Computed values

When one additional C atom incorporated in an amorphous Ir₄₅Ta₅₅ matrix (in one cell, at the highest saddle of the easiest endless path, with nearby atoms Ta 2.05, Ir 2.06, Ta 2.08, Ta 2.16 Å away) is calculated with r²SCAN (remark: a learned potential made the glass), the Bader charge on C is -1.32 e, the rough estimate of the partial volume of carbon is 6.9 Å³ and the maximum host-atom displacement d_max (found for tantalum) is 0.33 Å. When Cl on O's site next to Ta on Zr's site in monoclinic ZrO2 in P21/c (charge 0, spin 1, on the O site with 3 Zr at a mean 2.09 Å, about C1 symmetry, nucleus: Cl with 1 Ta at 2.36 Å, 2 Zr at 2.44 to 2.61 Å and 3 O at 2.65 to 2.71 Å, part of the defect, 2.36 Å from the atom with the most spin) is calculated with DD-PBE0 on HSE06 geometries (remark: the sign means little, as η is near 1), the ³⁵Cl quadrupole coupling constant is 11.4 MHz. We ran TASK on O_i near the a-HfO₂/a-SiO₂ interface (5.0 Å into the amorphous SiO2 from interface 1, bonded to 1 O + 1 Si at charge 0, bonded to 2 Si at charge -2) (remark: one site in one model; a metastable level in HSE06; the same calculation in HSE06 missed its lab check) and found that its Et − Ev (0/-1), a-HfO₂ is 2.85 eV and its Et − Ev (-1/-2), a-HfO₂ is 2.95 eV. We ran rev-vdW-DF2 on Si in a subsurface interstitial site below the Al-terminated (110) face of TiAl in the γ phase (indices of the four-atom cell, 1.5 Si atoms/nm², most stable site 2.15 to 5 Å deep) (remark: a whole plane shifted sideways, so it may depend on the slab's size; metastable, as a structure with a displaced host atom lies over 1 eV lower) and found that its height h of Si above the top atoms of the bare surface is -4.50 Å, its shortest Si–Al distance is 2.21 Å, its shortest Si–Ti distance is 2.45 Å and its Bader charge on Si is -2.43 e. We ran binary-encounter-Bethe (BEB) theory on G0W0 levels//ωB97X-D3(BJ) on gaseous InMe(OSiH3) (name: methyl(siloxo)indium) (remark: not checked against measurements) and found that its ⟨σ_ion v⟩ for Maxwellian electrons at kT_e = 2 eV is 4.9e-16 m³/s, its ⟨σ_ion v⟩ for Maxwellian electrons at kT_e = 3 eV is 3.5e-15 m³/s, its ⟨σ_ion v⟩ for Maxwellian electrons at kT_e = 5 eV is 2.1e-14 m³/s and its ⟨σ_ion v⟩ for Maxwellian electrons at kT_e = 10 eV is 1e-13 m³/s. We ran PBE0-D3(BJ) on r²SCAN+rVV10 geometries on the reaction Si-C + HBr → Si-Br + H-C of one molecule with one Si-C bond in H-free amorphous silicon oxycarbide with 9 at.% C (Si₄₂C₁₀O₆₄ model) (at one 1.97 Å bond picked for a low transition state, with the attacked Si bonded to 2 O and 2 C, and the leaving C to 4 Si at angles of 84°, 104° and 129° to the bond) (remark: the same calculation in r2SCAN+rVV10 missed its lab check on reaction energies; the glass is a bond-switching model) and found that its energy change on reaction, starting from the free gas and the gas-free glass (negative when favoured) is 0.36 eV. We ran rev-vdW-DF2 on the splitting of surface-bound (CH₃)₂NNH₂ into surface-bound CH₃N(CH₂)NH₂ and one H adatom on Ru(0001) with C6H5C2H5 preadsorbed at an areal density of 1.3 nm⁻² (1.59 nm² cell, PhEt: ethylbenzene) (remark: this method missed its lab check on clean surfaces' barriers; any barrier to entering the layer is left out) and found that its TS energy vs. gas-phase reactant is -0.70 eV. When the band of the bend of NH bonded to two Si (the higher in wavenumber of 2 such; one mode per cell) at the reacting site before the step N-MoF5* + N2H4 → N-MoF4(NHNH2)* + HF (earlier: MoF6 binds at N-H and loses F as HF; one surface proton had also moved) on (0001) face of beta-Si₃N₄ carrying 6.0 NH₂ sites and 6.0 NH sites per nm² (1.5 nm² cell) is calculated with r²SCAN+rVV10 (remark: such values missed their lab check in r2SCAN+rVV10), the ν̃_harm is 1227 1/cm and the harmonic freq. (deuterated, H → D) is 1026 1/cm. When a C_O center in alpha-Al₂O₃ (net spin 1 μB at charge -1 and 0 μB at charge -2, in a metastable form at charge -1) is calculated with HISS (remark: such values missed their lab check), the vertical photoluminescence energy for electron capture at charge -1 is 3.02 eV, the optical ionization energy (vertical) for electron detrapping from charge -2 is 6.01 eV, the vertical PL energy, valence band hole captured by the defect at q = -2 is 3.44 eV and the Franck-Condon photoionization energy for hole release from charge -1 is 6.42 eV. We ran r²SCAN+rVV10 with PBEsol's Born charges and ε∞ on Ge-substituted perovskite BaZrO₃ (1 Ge on Zr sites per 8 formula units) (stress-free, space group Pm-3m, pseudocubic axes a ≤ b ≤ c, single domain at 0 K and fixed strain) (remark: not checked against measurements; its symmetry isn't settled) and found that its dielectric constant along c between fields of ±1 MV/cm is 47.4, its c-axis induced polarization at E = 1 MV/cm is 4.11 μC/cm² and its c-axis energy storage density (ESD) at 1 MV/cm is 2.04 J/cm³. We ran r²SCAN on HSE06 geometries on a C_O-Mg_Ga pair in beta-Ga₂O₃ in C2/m (charge 0, spin 1/2, on the O site with 3 Ga at a mean 1.91 Å and the Ga site with 6 O at a mean 2.00 Å, about C1 symmetry, nucleus: Ga with 6 O at 1.89 to 2.09 Å, 4.47 Å from the atom with the most spin) and found that its ⁶⁹Ga quadrupole coupling constant is -10.6 MHz and its site spin magnetisation (Voronoi-cell integration) is 0.002 electrons. When the band of the skeletal bend at N bonded to two C, Ge and Hf (mixed with the skeletal bend at Ge bonded to three Ge and N; skeletal bend at CH2 bonded to C and N; the 3rd highest in wavenumber of 3 such; one mode per cell) at the reacting site after the step Hf(NEtMe)4 → Hf(NEtMe)3* + NEtMe* on clean p(2×2)-reconstructed Ge(100) surface with asymmetric dimers (1.3 nm² cell) is calculated with r²SCAN+rVV10 (remark: not checked against measurements; the product may have lower forms), the absolute IR intensity A per cell (E-field perpendicular to the surface) is 0.0 km/mol. When the first intermediate in the aqueous cleavage of the Zn-O bond of Zn(OH)(H2O)2-OZn(OH)(H2O)2 (a cluster model of an oxide of In, Ga, Zn or Sn, such as IGZO or ITO) by HF2⁻ (3 further explicit waters, etchant at 1 mol/L, a path on which the metal first binds the new group; at this point: with the bond whole and a new group other than water on the metal) is calculated with B3LYP-D4/C-PCM, the Zn(central)–O(leaving) bond length is 1.978 Å, the d(Zn–F) of the new bond is 1.951 Å and the ∠(new ligand–central atom–leaving group) is 105 degrees. We ran harmonic transition-state theory on rev-vdW-DF2 on the reaction Si3H8* → SiH3SiH2SiH2* + H* on Si-terminated tetragonal MoSi2(112) precovered with 9.7 CO per nm² (1.24 nm² cell) (remark: this method missed its lab check on clean surfaces' barriers; the layer has a lower arrangement that the search missed; the surface itself rearranges; counts from the reactant's rearranged layer; the top may be too high, as its layer is in a higher form than the reactant's; may include a further rebuilding of the surface; any barrier to entering the layer is left out) and found that its base-10 logarithm of the reaction probability per incident gas molecule at 300 °C, if not blocked by the layer is -15.7. We ran rev-vdW-DF2 on a bilayer of α-In2Se3-type Al2Te3 (fourfold side up) on α-In2Se3-type Al2Te3 (fourfold side down) in AbBcA CaBbC stacking (sites lettered from the bottom, anions in capitals) (remark: not checked against measurements) and found that its interlayer shear frequency ωS in the rigid-layer model is 10.9 1/cm and its rigid-layer breathing mode frequency is 21.1 1/cm. When an F atom (bonded to Si; one of 2 alike) of intact adsorbed SiF2 on clean NiSi(010) slab (Miller indices referred to the Pnma cell with b shortest) (coverage 0.89 per nm²) is calculated with r²SCAN on r²SCAN+rVV10 geometries (remark: the thin slab distorts; the surface is metastable, as it has a lower form; at best metastable, as a reacted form is lower), the initial-state Bader charge of F (no core hole) is -0.85 e, the Bader charge of F with the core hole (hole charge included) is -0.07 e and the screening electrons gained by the adsorbate with the core hole (Bader count, which overstates charge transfer) is 0.98. When Cl loss from SiBr₂Cl₂* to give SiBr₂Cl* and Cl* on the Si-terminated (210) facet of HfSi (axis convention b < c < a) is calculated with harmonic transition-state theory on r²SCAN+rVV10//rev-vdW-DF2 (remark: the same calculation in rev-vdW-DF2 missed its lab check on barriers; the saddle is mainly another motion than the bond's breaking), the log10 k_fwd (s⁻¹) at 200 °C is 8.6, the log10 k_fwd (s⁻¹) at 300 °C is 9.3, the log10 k_fwd (s⁻¹) at 400 °C is 9.8, the log10 of the reverse rate coefficient in s⁻¹ per surface site at 300 °C, for unit coverages of the reacting species is -11.3 and the log10 of the fraction of gas-phase collisions with the surface that lead to reaction at 300 °C is -0.7. We ran r²SCAN on polar orthorhombic (Pca21) HfO2 with Sn on 6.25% of the cation sites ((001) film at +2% biaxial strain, one quasi-random Hf30Sn2O64 cell, lowest unconstrained path found for polarization reversal in 32 formula units) (remark: not checked against measurements; the path passes a structure below both polar states; its saddle is one of uniform reversal) and found that its transition-state energy for polarization switching, relative to the initial polar state is 4.2 meV per formula unit. When interstitial H near the interface of SiO2 on GaN(1-100) (3.5 Å into the amorphous SiO2 from interface 2, bonded to 1 O at charge +1, bonded to 1 Si at charge -1) is calculated with HISS (remark: one site in one model; one charge is only metastable; its depth differs with its charge; the same calculation in HSE06 missed its lab check), the (+1/0) charge transition level above the VBM of GaN is 5.00 eV. We ran r²SCAN+rVV10 on a ferroelectric Pca2_1 Hf₀.₅Zr₀.₅O₂(001) film sandwiched between Ti-terminated TiN(111) electrodes under short-circuit conditions (8 cation planes thick, ordered alloy, rock-salt TiN strained to fit the film, abrupt single-domain model, polarization counted from cubic fluorite, polarized from bottom to top, with one added H atom between cation planes 2 and 3 from the bottom, one per 79 Å², neutral cell) (remark: not checked against measurements; the defect may be spread over several sites; the film became distorted at an interface) and found that its shortest relaxed H–Zr distance from the added H is 2.03 Å, its shortest relaxed H–O distance from the added H is 2.31 Å and its shortest relaxed H–Hf distance from the added H is 2.26 Å. When a Si atom (in Cl5Si2; bonded to 3 Cl and Si) of reacted Si2Cl6 (split into Cl5Si2 (on Cu) and Cl (on Cu)) on clean (100) surface of copper (coverage 0.99 per nm²) is calculated with PBEsol ΔSCF on r²SCAN+rVV10 geometries (remark: not checked against measurements; other products may be lower), the Si 2p3/2 CLS (reference: Si bonded to 3 Cl and Si in Si₂Cl₆ gas, adsorbate-free surface WF added) is -2.29 eV. When an N atom (bonded to 4 Ga at 1.88 to 1.99 Å; 2.7 Å from the defect's centre; 4.3 Å into the GaN from the interface at the Ga face (0001) of GaN) at interstitial H (charge +1; 2.4 Å into the GaN from the interface at the Ga face (0001) of GaN) in a stack of Al₀.₂₅Ga₀.₇₅N/GaN(0001) with the Al₀.₂₅Ga₀.₇₅N coherently strained to the substrate is calculated with PBEsol ΔSCF on HSE06 geometries (remark: atoms' shifts narrowly missed their lab check; one small model of the interface; the alloy is an ordered stand-in), the EB(N 1s, with defect) − EB(N 1s, same atom without defect) is 0.53 eV, the N 1s core-level shift in the initial-state approximation, with respect to the same atom in the absence of the defect is 0.55 eV and the N 1s chemical shift due to final-state effects, relative to the same atom in the defect-free system is -0.02 eV. When Zr at the Rh/TiN coincidence phase boundary with (111) planes facing each other and Ti-terminated TiN (one solute atom per 1.00 nm², matched at 16:13 surface cells, rotated by 13.9°, TiN strained by -0.4% and -0.4%) is calculated with r²SCAN (remark: not checked against measurements; an idealized interface, with no sites tried inside the TiN; the conductor would break within itself first), the ΔE_seg (free surface) for a solute moving from a bulk Rh substitutional site onto the Rh fracture surface, negative if bound is -0.31 eV. We ran harmonic transition-state theory on RPBE//rev-vdW-DF2 on the AlI₃* → AlI₂* + I* step on Al/Ni-terminated NiAl(110) carrying 2.4 preadsorbed acetylacetonate (acac) ligands per nm² (1.64 nm² cell, acac: acetylacetonate) (remark: it may split as it lands; the saddle has no imaginary mode on a rigid slab; DFT didn't follow the whole path; may be too fast, as any rise to the separated fragments isn't counted; the reactant is unbound in this method, so this means little) and found that its log10 k_fwd (s⁻¹) at 200 °C is 11.9, its log10 k_fwd (s⁻¹) at 300 °C is 11.9 and its log10 k_fwd (s⁻¹) at 400 °C is 12.0. We ran r²SCAN on a Ti_Mg-Hᵢ pair in rocksalt MgO (in its lowest form at each charge) (remark: not checked against measurements) and found that its algebraically smallest eigenvalue of Pij, the elastic dipole tensor, in the +1 charge state with EF at the valence-band edge (positive if the crystal expands) is 3.3 eV, its elastic dipole P_mid (intermediate eigenvalue, positive for outward expansion of the crystal), charge +1, EF = VBM is 7.5 eV and its elastic dipole tensor, max. principal value (q = +1, EF at VBM, > 0 for expansion) is 7.5 eV. When one impact of a neutral 25 eV F atom on Si(100)-(2×1), with one F on each dimer atom (incident along the normal, aimed at a point 0.1 Å from the highest Si atom, on a line that passes 0.59 Å from F 1.5 Å above the top and 0.10 Å from Si at the top, slab at 0 K) is calculated with PBEsol on r²SCAN geometries (remark: not checked against measurements; one trajectory, not a mean), the lasting energy change of the relaxed slab holding the F and whatever left it, at rest, relative to the untouched slab and the free projectile is -4.03 eV. When oxygen-vacancy–sulfur complex near the interface of an amorphous SiO₂ film on amorphous InGaZnO₄ (6.4 Å into the amorphous InGaZnO4 from interface 1) is calculated with HISS (remark: one site in one model; shallow levels aren't counted; the passivant doesn't stay bonded at the defect; includes a wider rearrangement of the stack; a more oxidized form may be more stable), the most stable defect charge state with the Fermi energy at the amorphous InGaZnO₄ valence-band edge is 6 e and the thermodynamically stable charge state for EF at the a-InGaZnO₄ CBM is 0.00 e. When gaseous SnCl(NH2)2 (name: diamidochlorotin) is calculated with binary-encounter-Bethe (BEB) theory on G0W0 levels//ωB97X-D3(BJ) (remark: not checked against measurements), the total electron-impact ionization cross section at 10 eV is 0.199 Å², the total electron-impact ionization cross section at 12 eV is 0.880 Å², the total electron-impact ionization cross section at 15 eV is 2.77 Å², the total electron-impact ionization cross section at 20 eV is 5.87 Å², the total electron-impact ionization cross section at 30 eV is 9.95 Å² and the total electron-impact ionization cross section at 50 eV is 13.0 Å². When S on Si's site with added H near the interface of pseudomorphic Si0.75Ge0.25 on Si(001) (3.3 Å into the Si0.75Ge0.25 from interface 1) is calculated with HISS (remark: one site in one model; not checked against measurements), the detachment energy of hydrogen as a free atom, with the charge state staying at +1 is 2.65 eV, the H binding energy Eb (free-atom reference, EF at the Si₀.₇₅Ge₀.₂₅ VBM, positive = bound) is 2.30 eV, the binding energy with respect to free atomic hydrogen for a mid-gap Fermi level in Si₀.₇₅Ge₀.₂₅ (positive means favourable) is 2.65 eV and the hydrogen binding energy referenced to the isolated atom in the n-type limit (Fermi energy at the CBM of Si₀.₇₅Ge₀.₂₅, positive if favorable) is 2.50 eV. When an Al_Zr center in HfZrO₄ in Pc (net spin 1 μB at charge 0 and 0 μB at charge -1) is calculated with HISS (remark: the same atoms are lower as another defect; the host also self-traps holes; such values missed their lab check), the Franck-Condon photoionization energy for hole release from charge 0 is 3.23 eV. When the gas-phase oxidative addition Rh(hfac)(CO)2 + NH3 → RhH(hfac)(NH2)(CO)2 (hfac: hexafluoroacetylacetonate) is calculated with PBE0-D3(BJ)//ωB97X-D3(BJ) (remark: the same calculation in ωB97M-V missed its lab check on transition metals' reaction enthalpies), the enthalpy of reaction at 298 K is 118.0 kJ mol⁻¹. We ran PBE0-D3(BJ)/SMD//B3LYP-D4 on the aqueous oxidation of the Si-Si bond of SiH2-Si on an edge of a ten-atom cage cut from silicon and capped with H, as on a (100) face (a cluster model of silicon) by H2O2 with F⁻ (3 further explicit waters, etchant at 1 mol/L, its parts already together, multistep oxidation) (remark: this method missed its lab check) and found that its ΔG‡ at 25 °C (maximum rise in G from the reactants or any prior minimum) is 92.2 kJ mol⁻¹ and its common logarithm of the transition-state theory (TST) rate per bond per second with 1 molar pre-associated etchant at 25 °C is -3.4.